Computed values

Within ωB97M-V/SMD//B3LYP-D4 with no outer waters, the aqueous equilibrium [VO2(OH)2]⁻ + C6H6O2 ⇌ [VO2(C6H5O2)(OH)]⁻ + H2O (ligand, in any protonation state: catecholate) (remark: not checked against measurements, and ωB97M-V/SMD's mean absolute error on binding constants is 8.1 log units) is found to have a log10 of the equilibrium constant at 25 °C of 0.0 and a standard Gibbs energy of reaction at 25 °C of 0.1 kJ/mol.

Within DFT (LDA), wurtzite Al<sub>0.67</sub>Sc<sub>0.33</sub>N co-doped with Ca on 8.33% of cation sites and O on 8.33% of anion sites (fully relaxed, one Al<sub>28</sub>Sc<sub>16</sub>Ca<sub>4</sub>N<sub>44</sub>O<sub>4</sub> SQS, uniform switching through the layered hexagonal (P6_3/mmc) structure) (remark: not checked against measurements) is found to have a switching barrier of 58.9 meV per formula unit, an energy of the reversed state relative to the start, with the dopants left in place of 13.0 meV per formula unit and a spontaneous polarization (half the charge switched along c) of 96.8 μC/cm².